formula; symmetry; case; functional; remark; result
the reaction SiHCl2* → SiCl2* + H* on Si-terminated hexagonal MoSi2(10-11); -; -; RPBE//rev-vdW-DF2; not checked against measurements; ΔE_r (each adsorbed species calculated separately) -0.71 eV
alpha-Al2O3; R-3c; Zr on Al's site, charge 0, spin 1/2, about C1 symmetry, nucleus: Al with 6 O at 1.83 to 1.98 Å, 3.64 Å from the atom with the most spin; PBEsol on HSE06 geometries; the isotropic part lacks core polarization; "isotropic ²⁷Al HFCC 26.2 MHz; ²⁷Al anisotropic hyperfine constant b (A∥ = a + 2b) 0.98 MHz"
gaseous CH3CF2; -; name: 1,1-difluoroethyl radical; binary-encounter-Bethe (BEB) theory on Hartree-Fock orbitals with an ωB97M-V threshold; -; maximum total electron-impact ionization cross section 6.15 Å²
C2H4* → 2 CH2* on Al/Sc-terminated Al3Sc(111); -; -; harmonic transition-state theory on RPBE//rev-vdW-DF2; -; "base-10 logarithm of the forward reaction rate constant in s⁻¹ at 200 °C -0.3; base-10 logarithm of the forward reaction rate constant in s⁻¹ at 300 °C 2.2; base-10 logarithm of the forward reaction rate constant in s⁻¹ at 400 °C 4.0; lg(k_rev/s⁻¹) at 300 °C, site-normalised, unit coverages -2.3; log10 of the reactive sticking probability at 300 °C -12.5"